1. Ta2Si3As(001) [#51], slab: large: DFT-r2SCAN H adsorption energy (r2SCAN) -0.42 eV, S adsorption energy (r2SCAN) -1.19 eV, E_ads(H) − E_ads(S) (r2SCAN) 0.77 eV